Relaxed structures from a DFT study of these cases:
- B on C's site with added H near the interface of SiO2 on the polar faces of 4H-SiC
- B on C's site near the interface of SiO2 on the polar faces of 4H-SiC

They can include metastable forms and reference structures, such as a clean host or a free molecule. Learned potentials proposed many of the starting structures, and made any amorphous part.

A periodic cell (BC90H9O63Si120, charge -1, net moment 1 μB), relaxed in r2SCAN:
283
Lattice="11.0972 0 0 -0.4268 11.089 0 -0.8096 0.6209 25.9901" pbc="T T T"
C 4.052 4.648 0.488
C 4.92 1.645 0.625
C 3.16 7.635 0.613
C 10.834 0.118 0.745
C 7.948 1.05 0.719
C 1.873 2.392 0.739
C 0.961 5.31 0.719
C 6.149 6.872 0.685
C 8.265 9.034 0.688
C 2.303 10.569 0.735
C 10.001 3.06 0.772
C 7.023 3.904 0.759
C 9.172 6.075 0.803
C 0.167 8.296 0.784
C 5.291 9.825 0.764
Si 3.614 2.912 1.215
Si 2.744 5.864 1.164
Si 6.585 2.189 1.329
Si 5.728 5.141 1.288
Si 7.843 7.329 1.345
Si 4.868 8.094 1.322
Si 1.879 8.826 1.324
Si 7.021 10.328 1.259
Si 4.021 11.052 1.345
Si 1.442 0.669 1.358
Si 0.594 3.587 1.375
Si 8.726 4.327 1.383
Si -0.238 6.594 1.427
Si 9.97 9.507 1.37
Si 9.618 1.372 1.485
C 3.609 2.918 3.133
C 2.741 5.856 3.114
C 1.446 0.675 3.23
C 6.585 2.168 3.207
C 0.607 3.617 3.25
C 5.718 5.124 3.186
C 7.864 7.328 3.224
C 4.868 8.081 3.198
C 1.886 8.812 3.204
C 9.985 9.53 3.249
C 7.023 10.319 3.172
C 4.018 11.05 3.217
C 9.587 1.395 3.317
C 8.725 4.366 3.253
C -0.234 6.58 3.278
Si 6.165 0.447 3.835
Si 3.157 1.203 3.818
Si 5.299 3.397 3.831
Si 2.33 4.138 3.813
Si 4.438 6.356 3.826
Si 1.485 7.082 3.844
Si 6.578 8.582 3.834
Si 3.587 9.31 3.84
Si 0.195 1.903 3.912
Si 8.285 2.642 3.883
Si 10.434 4.852 3.887
Si 7.428 5.605 3.853
Si 9.569 7.813 3.886
Si 0.606 10.035 3.869
Si 8.708 10.759 3.9
C 6.161 0.449 5.704
C 3.132 1.222 5.694
C 5.302 3.394 5.731
C 2.331 4.144 5.723
C 7.434 5.604 5.744
C 4.446 6.366 5.731
C 1.481 7.083 5.738
C 6.583 8.571 5.73
C 3.575 9.311 5.711
C 0.18 1.907 5.784
C 8.286 2.642 5.761
C 10.434 4.857 5.763
C 9.575 7.814 5.768
C 0.606 10.039 5.763
C 8.698 10.76 5.781
Si 3.988 11.072 6.276
Si 1.465 0.679 6.395
Si 9.562 1.4 6.387
Si 6.574 2.146 6.373
Si 3.601 2.909 6.377
Si 0.632 3.635 6.378
Si 8.721 4.367 6.374
Si 5.718 5.123 6.362
Si 2.756 5.86 6.381
Si -0.224 6.584 6.372
Si 7.854 7.337 6.368
Si 4.878 8.114 6.392
Si 1.897 8.809 6.384
Si 9.996 9.542 6.4
Si 6.965 10.282 6.416
H 4.85 10.254 7.49
C 5.734 5.101 8.248
C -0.217 6.573 8.25
C 7.866 7.329 8.248
C 1.462 0.669 8.283
C 9.573 1.394 8.262
C 6.608 2.145 8.259
C 3.614 2.905 8.274
C 0.649 3.624 8.259
C 8.74 4.363 8.253
C 2.758 5.847 8.282
C 4.9 8.028 8.298
C 1.89 8.77 8.278
C 10.023 9.529 8.286
C 7.052 10.268 8.32
B 4.06 10.999 8.263
Si 7.006 3.857 8.841
Si 9.166 6.11 8.834
Si 7.876 0.913 8.927
Si 4.901 1.668 8.938
Si 1.926 2.387 8.918
Si 10.044 3.104 8.851
Si 4.034 4.612 8.912
Si 1.056 5.342 8.909
Si 6.168 6.81 8.9
Si 3.194 7.565 8.927
Si 0.201 8.289 8.903
Si 8.319 9.043 8.915
Si 2.318 10.503 8.914
Si -0.665 11.267 8.904
Si 5.37 9.724 9.017
C 10.059 3.089 10.719
C 6.996 3.841 10.7
C 9.171 6.111 10.688
C 7.885 0.914 10.847
C 1.919 2.399 10.834
C 4.046 4.604 10.831
C 1.06 5.336 10.827
C 6.179 6.815 10.807
C 3.202 7.562 10.843
C 0.202 8.286 10.802
C 8.312 9.034 10.819
C 2.326 10.507 10.825
C -0.661 11.268 10.807
C 4.897 1.652 10.892
C 5.342 9.753 10.905
Si 8.741 4.347 11.116
Si 1.483 0.663 11.418
Si 5.78 5.08 11.403
Si -0.248 6.554 11.407
Si 7.893 7.29 11.407
Si 1.904 8.792 11.437
Si 10.027 9.535 11.409
Si 9.596 1.418 11.46
Si 6.614 2.157 11.468
Si 3.614 2.892 11.505
Si 0.616 3.612 11.458
Si 2.773 5.837 11.463
Si 4.914 8.039 11.5
Si 7.043 10.268 11.476
Si 4.031 10.989 11.481
C 8.748 4.33 12.844
C 1.485 0.67 13.284
C 5.823 5.069 13.294
C -0.276 6.526 13.316
C 7.911 7.263 13.311
C 1.885 8.784 13.319
C 10.028 9.552 13.287
C 9.596 1.446 13.449
C 6.633 2.168 13.411
C 0.575 3.618 13.422
C 2.791 5.848 13.377
C 4.927 8.038 13.447
C 7.039 10.273 13.367
C 4.028 10.971 13.419
C 3.591 2.913 13.478
Si 7.646 5.429 13.82
Si 8.366 2.87 13.903
Si 10.206 4.785 13.867
Si 4.559 6.284 13.948
Si 1.429 7.061 13.915
Si 9.608 7.808 13.868
Si 0.629 10.037 13.904
Si 6.176 0.418 13.982
Si 3.174 1.139 13.975
Si 0.236 1.868 14.006
Si 5.356 3.4 13.981
Si 6.673 8.518 13.993
Si 8.745 10.773 13.956
Si 2.257 4.184 14.053
Si 3.564 9.208 14.051
C 8.734 4.399 15.169
H 1.267 7.125 15.363
O 9.554 7.943 15.505
O 6.053 0.419 15.603
O 2.968 1.026 15.613
O 5.511 3.605 15.621
O 4.785 6.143 15.584
O 7.003 8.559 15.631
O 0.681 10.207 15.556
O 8.756 10.519 15.594
O 0.436 1.657 15.675
O 2.005 4.467 15.678
O 3.329 8.939 15.676
Si 1.542 0.543 16.234
Si 8.504 9.007 16.152
H 8.717 4.443 16.256
Si 5.185 4.893 16.543
H 10.398 1.733 17.091
Si 2.403 5.119 17.112
O 2.447 6.736 17.125
Si 3.08 8.235 17.127
Si 6.217 0.746 17.157
O 7.443 1.784 17.322
O 3.881 4.552 17.442
O 6.275 5.264 17.676
O 8.767 8.962 17.724
O 4.883 1.459 17.762
O 4.543 8.17 17.805
O 1.234 11.501 17.839
O 6.074 10.41 17.894
O 10.014 1.529 17.957
O 2.09 9.092 18.086
O 1.495 4.566 18.336
Si 8.604 2.151 18.384
O 8.722 3.773 18.526
O 8.948 6.48 18.708
Si 5.576 9.062 18.651
Si 1.478 10.319 18.948
Si 8.392 7.987 18.951
O 6.781 8.065 19.059
Si 4.553 2.21 19.163
O 2.99 2.592 19.303
Si 5.881 5.031 19.271
O 5.484 3.477 19.447
Si 8.701 5.075 19.491
Si 1.877 3.696 19.663
H 4.834 5.931 19.743
O 0.058 10.017 19.65
O 8.152 1.452 19.775
O 4.846 9.539 19.998
O 7.229 5.227 20.15
O 0.523 2.989 20.208
O 2.499 10.66 20.183
O 4.967 1.15 20.303
O 9.047 8.583 20.291
O 9.804 4.871 20.647
Si 4.052 10.753 20.684
Si 10.088 9.697 20.82
O 2.426 4.655 20.881
Si 8.659 1.168 21.278
Si -0.521 3.602 21.301
O 9.247 10.991 21.307
O 9.511 2.479 21.726
O 1.037 6.704 21.744
O -0.229 9.038 22.078
O 7.34 0.932 22.205
Si 1.643 5.257 22.175
O 4.514 10.661 22.235
O 0.405 4.222 22.5
Si 0.187 7.644 22.756
Si 5.613 11.531 23.069
O 9.953 6.806 23.194
O 2.524 5.531 23.501
O 5.208 1.589 23.812
O 1.137 7.916 24.041
O 8.827 4.469 24.085
O 4.09 3.713 24.204
O 2.613 1.588 24.342
O 9.756 2.044 24.305
O 5.073 6.002 24.293
O 3.927 8.192 24.256
O 6.665 8.262 24.26
O 2.368 10.121 24.312
O 8.696 10.386 24.314
O 6.153 10.67 24.309
O -0.014 11.251 24.313
Si 9.577 5.887 24.466
Si 3.672 5.191 24.602
Si 4.061 2.217 24.737
Si 5.313 7.524 24.811
Si 2.433 8.569 24.76
Si 7.308 9.68 24.831
Si 1.486 11.327 24.887
Si 9.62 11.636 24.876
Si 8.789 3.133 25.038
O 7.436 2.152 25.308
O -0.105 5.68 25.275
O 8.529 6.77 25.341
H 0.977 3.028 25.634
H 6.249 4.523 25.655
H -0.674 8.869 25.679
H 4.45 10.454 25.662

A periodic cell (BC90H9O63Si120), relaxed in r2SCAN:
283
Lattice="11.0972 0 0 -0.4268 11.089 0 -0.8096 0.6209 25.9901" pbc="T T T"
C 4.066 4.637 0.49
C 4.936 1.636 0.63
C 3.176 7.625 0.613
C 10.854 0.11 0.748
C 7.966 1.04 0.719
C 1.889 2.382 0.744
C 0.977 5.301 0.717
C 6.166 6.862 0.682
C 8.284 9.023 0.685
C 2.322 10.56 0.742
C 10.018 3.05 0.773
C 7.04 3.892 0.758
C 9.189 6.066 0.804
C 0.187 8.287 0.787
C 5.309 9.815 0.765
Si 3.63 2.901 1.216
Si 2.759 5.854 1.157
Si 7.042 10.318 1.248
Si 6.602 2.178 1.324
Si 5.744 5.13 1.279
Si 7.86 7.319 1.339
Si 4.885 8.083 1.314
Si 1.899 8.817 1.325
Si 4.039 11.043 1.343
Si 1.461 0.66 1.361
Si 0.61 3.578 1.372
Si 8.743 4.317 1.378
Si -0.22 6.584 1.425
Si 9.989 9.497 1.363
Si 9.637 1.363 1.482
C 3.624 2.904 3.141
C 2.754 5.844 3.114
C 1.469 0.668 3.241
C 6.603 2.158 3.21
C 5.734 5.111 3.181
C 7.881 7.318 3.223
C 4.887 8.067 3.196
C 1.907 8.804 3.213
C 10.007 9.519 3.248
C 7.046 10.307 3.168
C 4.043 11.037 3.224
C 9.606 1.387 3.319
C 0.622 3.608 3.252
C 8.741 4.357 3.251
C -0.216 6.572 3.28
Si 6.194 0.434 3.818
Si 3.183 1.188 3.826
Si 5.314 3.386 3.827
Si 2.343 4.128 3.81
Si 7.442 5.594 3.845
Si 4.453 6.338 3.811
Si 1.501 7.074 3.842
Si 6.597 8.569 3.823
Si 3.612 9.296 3.835
Si 0.214 1.895 3.911
Si 8.305 2.635 3.878
Si 10.45 4.844 3.883
Si 9.587 7.804 3.881
Si 0.626 10.026 3.869
Si 8.734 10.749 3.887
C 6.224 0.43 5.704
C 3.19 1.182 5.721
C 5.316 3.379 5.732
C 2.342 4.129 5.724
C 7.444 5.595 5.739
C 4.456 6.338 5.717
C 1.497 7.079 5.743
C 6.594 8.564 5.727
C 3.619 9.296 5.724
C 0.205 1.896 5.79
C 8.305 2.636 5.761
C 10.446 4.851 5.764
C 9.588 7.807 5.765
C 0.628 10.03 5.769
C 8.735 10.752 5.771
Si 4.1 11.04 6.244
Si 1.484 0.668 6.402
Si 9.579 1.395 6.385
Si 6.595 2.147 6.374
Si 3.612 2.898 6.378
Si 0.641 3.63 6.38
Si 8.731 4.364 6.371
Si 5.731 5.108 6.357
Si 2.763 5.846 6.379
Si -0.215 6.579 6.371
Si 7.867 7.325 6.361
Si 4.889 8.059 6.363
Si 1.913 8.803 6.389
Si 10.017 9.53 6.399
Si 7.03 10.272 6.392
H 3.082 10.833 7.602
C 8.728 4.36 8.249
C 5.725 5.1 8.243
C -0.222 6.576 8.249
C 7.859 7.328 8.239
C 1.447 0.672 8.31
C 9.557 1.393 8.259
C 6.583 2.14 8.258
C 3.587 2.926 8.28
C 0.633 3.628 8.261
C 2.747 5.852 8.28
C 4.886 8.016 8.26
C 1.885 8.787 8.296
C 10.01 9.532 8.287
C 7.021 10.268 8.286
B 4.033 11.026 8.283
Si 6.994 3.858 8.842
Si 9.157 6.111 8.833
Si 7.854 0.915 8.919
Si 4.862 1.719 8.948
Si 1.898 2.406 8.934
Si 10.029 3.107 8.856
Si 4.021 4.626 8.92
Si 1.045 5.346 8.916
Si 6.164 6.81 8.891
Si 3.18 7.565 8.926
Si 0.183 8.287 8.911
Si 8.297 9.042 8.908
Si 5.32 9.718 8.922
Si -0.691 11.272 8.917
Si 2.228 10.493 9.026
C 10.041 3.095 10.72
C 6.978 3.849 10.696
C 9.154 6.118 10.684
C 7.864 0.921 10.835
C 1.899 2.409 10.845
C 4.028 4.614 10.832
C 1.043 5.343 10.83
C 6.159 6.826 10.793
C 3.183 7.57 10.837
C 0.183 8.292 10.806
C 8.289 9.043 10.806
C 5.307 9.773 10.84
C -0.683 11.275 10.813
C 4.872 1.666 10.888
C 2.298 10.519 10.874
Si 8.723 4.354 11.118
Si 1.448 0.684 11.445
Si 5.763 5.091 11.402
Si -0.268 6.558 11.414
Si 7.873 7.298 11.401
Si 10.003 9.542 11.414
Si 9.572 1.427 11.467
Si 6.596 2.167 11.466
Si 3.592 2.907 11.518
Si 0.593 3.623 11.471
Si 2.755 5.844 11.47
Si 4.895 8.057 11.481
Si 1.881 8.785 11.458
Si 7.012 10.276 11.454
Si 4.021 11.001 11.487
C 8.729 4.338 12.843
C 1.462 0.681 13.297
C 5.805 5.079 13.285
C -0.296 6.533 13.318
C 7.891 7.271 13.301
C 1.865 8.79 13.328
C 10.007 9.559 13.285
C 7.013 10.279 13.345
C 9.573 1.454 13.45
C 6.612 2.177 13.402
C 0.554 3.627 13.428
C 2.772 5.858 13.378
C 4.91 8.052 13.425
C 4.012 10.98 13.414
C 3.572 2.922 13.482
Si 7.626 5.438 13.817
Si 8.345 2.88 13.903
Si 10.184 4.794 13.872
Si 4.544 6.297 13.943
Si 1.408 7.066 13.926
Si 9.585 7.815 13.869
Si 0.606 10.045 13.914
Si 6.16 0.427 13.981
Si 3.155 1.147 13.982
Si 0.213 1.878 14.02
Si 5.339 3.412 13.982
Si 6.653 8.527 13.983
Si 8.719 10.779 13.95
Si 2.237 4.194 14.062
Si 3.549 9.216 14.053
C 8.708 4.41 15.169
H 1.244 7.13 15.373
O 9.528 7.949 15.501
O 6.047 0.429 15.598
O 2.952 1.027 15.614
O 5.503 3.622 15.615
O 4.781 6.16 15.574
O 6.979 8.566 15.618
O 0.659 10.216 15.562
O 8.725 10.524 15.584
O 0.422 1.667 15.682
O 1.985 4.479 15.681
O 3.322 8.944 15.672
Si 1.526 0.55 16.245
Si 8.477 9.012 16.152
H 8.687 4.452 16.254
Si 5.178 4.911 16.541
H 10.397 1.752 17.108
Si 2.391 5.131 17.117
O 2.436 6.748 17.117
Si 3.076 8.243 17.13
Si 6.214 0.747 17.158
O 7.441 1.785 17.319
O 3.872 4.566 17.431
O 6.269 5.28 17.671
O 8.747 8.966 17.72
O 4.879 1.456 17.76
O 4.541 8.172 17.799
O 1.224 11.51 17.846
O 6.074 10.406 17.882
O 10.007 1.529 17.966
O 2.091 9.107 18.084
O 1.49 4.577 18.342
Si 8.597 2.155 18.389
O 8.716 3.778 18.521
Si 5.572 9.065 18.649
O 8.944 6.485 18.705
Si 8.385 7.99 18.953
Si 1.475 10.328 18.954
O 6.773 8.066 19.063
Si 4.552 2.214 19.159
O 2.988 2.598 19.292
Si 5.879 5.039 19.268
O 5.485 3.483 19.43
Si 8.698 5.079 19.488
O 0.055 10.017 19.649
Si 1.877 3.699 19.664
H 4.829 5.934 19.742
O 8.145 1.456 19.779
O 4.838 9.549 19.991
O 7.226 5.232 20.147
O 0.524 2.991 20.208
O 2.494 10.67 20.188
O 4.964 1.16 20.305
O 9.042 8.588 20.289
O 9.802 4.873 20.643
Si 4.05 10.762 20.684
Si 10.086 9.698 20.82
O 2.431 4.652 20.883
Si 8.661 1.172 21.278
Si -0.521 3.606 21.299
O 9.25 10.995 21.309
O 9.511 2.483 21.729
O 1.05 6.707 21.746
O -0.229 9.038 22.078
O 7.347 0.931 22.211
Si 1.647 5.256 22.174
O 4.517 10.662 22.233
O 0.404 4.228 22.5
Si 0.195 7.646 22.752
Si 5.622 11.522 23.069
O 9.966 6.804 23.195
O 2.53 5.524 23.505
O 5.224 1.575 23.828
O 1.145 7.92 24.041
O 8.838 4.464 24.089
O 4.102 3.704 24.207
O 9.778 2.037 24.308
O 5.086 5.989 24.296
O 3.942 8.181 24.256
O 6.684 8.247 24.26
O 2.394 10.117 24.321
O 8.712 10.379 24.316
O 6.163 10.653 24.307
O 0.003 11.235 24.319
O 2.622 1.584 24.351
Si 9.594 5.881 24.462
Si 3.682 5.181 24.595
Si 4.073 2.209 24.738
Si 5.329 7.513 24.804
Si 2.447 8.561 24.754
Si 7.323 9.669 24.822
Si 1.503 11.319 24.889
Si 9.637 11.627 24.873
Si 8.807 3.125 25.034
O 7.456 2.14 25.311
O -0.09 5.667 25.276
O 8.552 6.766 25.345
H 0.995 3.016 25.639
H 6.266 4.508 25.653
H -0.646 8.858 25.682
H 4.465 10.446 25.663

A periodic cell (BC90H9O63Si120, charge -2), relaxed in r2SCAN:
283
Lattice="11.0972 0 0 -0.4268 11.089 0 -0.8096 0.6209 25.9901" pbc="T T T"
C 4.064 4.638 0.492
C 4.935 1.635 0.63
C 3.172 7.623 0.614
C 10.848 0.108 0.744
C 7.963 1.039 0.727
C 1.887 2.382 0.742
C 0.975 5.298 0.726
C 6.164 6.858 0.681
C 8.274 9.021 0.68
C 2.317 10.558 0.737
C 10.017 3.05 0.776
C 7.038 3.889 0.765
C 9.186 6.064 0.81
C 0.182 8.283 0.782
C 5.305 9.813 0.762
Si 3.627 2.901 1.227
Si 2.756 5.854 1.175
Si 6.599 2.175 1.343
Si 5.743 5.128 1.293
Si 7.855 7.318 1.35
Si 4.883 8.082 1.323
Si 1.893 8.816 1.335
Si 7.033 10.316 1.266
Si 1.459 0.66 1.37
Si 0.61 3.575 1.388
Si 8.74 4.315 1.393
Si -0.222 6.584 1.438
Si 9.979 9.493 1.363
Si 4.035 11.04 1.353
Si 9.635 1.361 1.495
C 3.623 2.907 3.135
C 2.752 5.846 3.119
C 1.466 0.665 3.234
C 6.598 2.152 3.219
C 5.732 5.11 3.186
C 7.875 7.315 3.225
C 4.885 8.064 3.19
C 1.902 8.805 3.207
C 9.988 9.514 3.227
C 7.035 10.307 3.173
C 4.037 11.036 3.217
C 9.606 1.385 3.323
C 0.622 3.605 3.258
C 8.74 4.354 3.258
C -0.219 6.571 3.284
Si 3.183 1.186 3.839
Si 5.311 3.383 3.841
Si 2.344 4.128 3.824
Si 4.452 6.341 3.824
Si 6.59 8.57 3.836
Si 3.61 9.299 3.849
Si 6.174 0.428 3.858
Si 0.219 1.886 3.939
Si 8.302 2.628 3.894
Si 10.452 4.842 3.898
Si 7.441 5.591 3.857
Si 1.5 7.082 3.869
Si 9.582 7.803 3.887
Si 0.604 10.021 3.861
Si 8.725 10.746 3.896
C 6.181 0.42 5.724
C 3.193 1.217 5.696
C 5.32 3.381 5.738
C 2.346 4.138 5.731
C 7.445 5.592 5.745
C 4.461 6.338 5.724
C 6.596 8.562 5.733
C 3.639 9.276 5.7
C 0.555 10.01 5.711
C 0.223 1.878 5.803
C 8.305 2.632 5.769
C 10.451 4.85 5.771
C 1.502 7.103 5.753
C 9.58 7.799 5.767
C 8.717 10.753 5.773
Si 1.561 0.581 6.44
Si 9.598 1.392 6.387
Si 6.586 2.125 6.379
Si 3.613 2.892 6.382
Si 0.648 3.611 6.382
Si 8.736 4.359 6.375
Si 5.731 5.105 6.363
Si 2.756 5.864 6.381
Si -0.198 6.588 6.372
Si 7.866 7.325 6.366
Si 4.884 8.069 6.37
Si 1.926 8.912 6.424
Si 10.002 9.529 6.39
Si 7.005 10.286 6.397
Si 4.001 11.019 6.387
H 2.282 10.526 6.996
C 5.734 5.106 8.249
C 7.867 7.329 8.245
C 1.427 0.702 8.338
C 9.564 1.396 8.265
C 6.602 2.154 8.263
C 3.606 2.917 8.29
C 0.644 3.637 8.266
C 8.739 4.365 8.255
C 2.761 5.852 8.286
C -0.218 6.58 8.253
C 4.899 8.037 8.272
C 1.883 8.756 8.322
C 10.022 9.533 8.285
C 7.05 10.268 8.292
B 4.068 11.032 8.319
Si 7.004 3.861 8.839
Si 9.167 6.114 8.83
Si 7.862 0.917 8.912
Si 1.908 2.403 8.93
Si 10.042 3.107 8.851
Si 4.028 4.617 8.914
Si 1.055 5.353 8.908
Si 6.165 6.824 8.889
Si 3.188 7.575 8.922
Si 0.2 8.293 8.909
Si 8.313 9.048 8.902
Si 5.333 9.772 8.938
Si 2.313 10.524 8.894
Si -0.676 11.277 8.916
Si 4.892 1.679 8.954
C 10.051 3.097 10.723
C 6.989 3.853 10.701
C 9.164 6.12 10.688
C 7.871 0.923 10.839
C 4.038 4.618 10.837
C 1.052 5.348 10.831
C 6.17 6.827 10.799
C 3.197 7.573 10.844
C 0.187 8.295 10.812
C 8.299 9.045 10.811
C 2.306 10.523 10.84
C -0.678 11.274 10.821
C 4.883 1.678 10.911
C 1.91 2.414 10.852
C 5.325 9.768 10.868
Si 8.733 4.356 11.114
Si 1.472 0.672 11.421
Si 5.771 5.093 11.397
Si -0.257 6.566 11.406
Si 7.883 7.302 11.395
Si 1.894 8.81 11.431
Si 10.012 9.544 11.411
Si 9.581 1.425 11.457
Si 6.602 2.169 11.463
Si 3.604 2.909 11.513
Si 0.608 3.623 11.461
Si 2.766 5.852 11.461
Si 4.906 8.061 11.479
Si 7.02 10.276 11.454
Si 4.015 11 11.461
C 8.739 4.341 12.844
C 1.471 0.683 13.294
C 5.814 5.081 13.292
C -0.286 6.535 13.32
C 7.901 7.274 13.306
C 1.875 8.793 13.322
C 10.015 9.561 13.292
C 6.624 2.179 13.411
C 0.564 3.63 13.432
C 2.781 5.86 13.381
C 4.919 8.052 13.437
C 7.026 10.282 13.355
C 4.019 10.983 13.417
C 9.583 1.457 13.454
C 3.58 2.927 13.492
Si 7.636 5.441 13.814
Si 8.355 2.881 13.9
Si 10.195 4.797 13.868
Si 4.551 6.299 13.94
Si 1.42 7.073 13.915
Si 9.597 7.817 13.866
Si 0.619 10.047 13.904
Si 8.73 10.783 13.949
Si 6.166 0.427 13.972
Si 3.164 1.148 13.975
Si 0.223 1.879 14.009
Si 5.347 3.411 13.978
Si 6.661 8.53 13.981
Si 3.556 9.222 14.041
Si 2.248 4.196 14.056
C 8.72 4.413 15.169
H 1.257 7.133 15.365
O 9.539 7.948 15.505
O 6.056 0.427 15.599
O 2.96 1.033 15.618
O 5.51 3.619 15.622
O 4.777 6.16 15.581
O 6.988 8.568 15.626
O 0.669 10.213 15.561
O 8.738 10.529 15.592
O 0.423 1.666 15.685
O 1.998 4.479 15.685
O 3.328 8.951 15.675
Si 8.488 9.015 16.144
Si 1.532 0.551 16.232
H 8.701 4.458 16.255
Si 5.182 4.91 16.536
Si 6.215 0.753 17.15
H 10.394 1.733 17.082
Si 2.402 5.133 17.112
O 2.444 6.75 17.132
Si 3.079 8.247 17.12
O 7.438 1.794 17.327
O 3.882 4.569 17.444
O 6.273 5.281 17.673
O 8.754 8.969 17.719
O 4.88 1.464 17.757
O 4.541 8.179 17.803
O 1.226 11.51 17.841
O 6.074 10.419 17.894
O 10.013 1.54 17.954
O 2.095 9.104 18.089
O 1.498 4.583 18.342
Si 8.603 2.157 18.384
O 8.719 3.778 18.533
Si 5.573 9.072 18.647
O 8.944 6.488 18.711
Si 8.387 7.996 18.947
Si 1.478 10.33 18.946
O 6.776 8.074 19.064
Si 4.553 2.218 19.155
O 2.99 2.6 19.299
Si 5.878 5.041 19.264
O 5.485 3.486 19.437
Si 8.697 5.082 19.493
Si 1.88 3.706 19.663
H 4.831 5.937 19.744
O 0.062 10.018 19.654
O 8.159 1.452 19.775
O 4.842 9.55 19.995
O 7.223 5.235 20.149
O 0.523 3.001 20.204
O 2.498 10.675 20.182
O 4.968 1.162 20.298
O 9.044 8.591 20.285
O 9.8 4.877 20.651
Si 4.052 10.766 20.683
Si 10.091 9.696 20.823
O 2.433 4.655 20.886
Si 8.664 1.17 21.279
Si -0.52 3.609 21.301
O 9.254 10.994 21.309
O 9.515 2.483 21.723
O 1.041 6.701 21.746
O -0.231 9.029 22.077
O 7.343 0.935 22.201
Si 1.65 5.257 22.182
O 4.515 10.672 22.231
O 0.41 4.223 22.5
Si 0.191 7.638 22.762
Si 5.62 11.532 23.072
O 9.961 6.797 23.199
O 2.532 5.528 23.505
O 5.223 1.59 23.818
O 1.147 7.912 24.039
O 8.843 4.457 24.087
O 4.086 3.703 24.202
O 2.628 1.573 24.343
O 9.767 2.033 24.302
O 5.081 5.989 24.289
O 3.937 8.179 24.254
O 6.672 8.252 24.251
O 2.378 10.109 24.312
O 8.705 10.38 24.311
O 6.162 10.657 24.297
O -0.001 11.241 24.312
Si 9.588 5.877 24.476
Si 3.679 5.182 24.61
Si 4.071 2.211 24.748
Si 5.324 7.511 24.812
Si 2.445 8.559 24.767
Si 7.316 9.669 24.829
Si 1.498 11.316 24.895
Si 9.633 11.626 24.881
Si 8.805 3.121 25.047
O 7.451 2.14 25.313
O -0.092 5.676 25.279
O 8.535 6.756 25.345
H 0.99 3.021 25.638
H 6.265 4.503 25.661
H -0.651 8.85 25.678
H 4.463 10.444 25.66
